DFT results

O vacancy in the vicinity of the a-In3GaZn2O8/a-HfO2 interface (4.0 Å into the amorphous In3GaZn2O8 from interface 1, at a site bonded to 3 In + 1 Zn) was studied in HISS (remark: one site in one model; shallow levels aren't counted; the defect moves or rebonds away from this site; a lower structure may be missing), where its stable charge with the Fermi level at the VBM of amorphous In3GaZn2O8 equals 2 e and its stable charge with the Fermi level at the CBM of amorphous In3GaZn2O8 equals 0.00 e.